When C_Si-S_O in alpha-quartz SiO2 (charge +1, C1 symmetry, atom: the defect's C, with 3 O as neighbours) is calculated with DFT (r2SCAN), the ω_E (stiffest axis, all other atoms clamped) is 1287 cm-1, the Einstein-oscillator wavenumber ν̃_E for one atom vibrating along its second-stiffest axis in an otherwise rigid lattice is 1266 cm-1 and the lowest principal Einstein frequency of the atom with the rest of the lattice held fixed is 560 cm-1.
When F_C-P_C in 4H-SiC (4H polytype, charge 0, C1 symmetry, atom: the defect's F, with 1 Si as neighbours) is calculated with DFT (r2SCAN) (remark: the structure may be metastable in r2SCAN), the ω_E (stiffest axis, all other atoms clamped) is 720 cm-1, the Einstein-oscillator wavenumber ν̃_E for one atom vibrating along its second-stiffest axis in an otherwise rigid lattice is 211 cm-1 and the lowest principal Einstein frequency of the atom with the rest of the lattice held fixed is 179 cm-1.